DFT-r2SCAN run on Ba11As4Se5 (P1) finished: formation energy = -1.8 eV/atom
DFT-r2SCAN run on NbCo₄Sb₂Te₂ (P4₂/m) finished: formation energy = -0.1 eV/atom
r2SCAN+rVV10 run on Ra2P2S6 (P21/c) finished: formation energy = -1.4 eV/atom
DFT-HSE06 run on ZnAl₂O₄ (zinc aluminum oxide) (R3m) finished: formation energy = -2.7 eV/atom [measured: ZnAl2O4 (cubic, Fd-3m): formation enthalpy = -2071.1 kJ/mol (298 K)]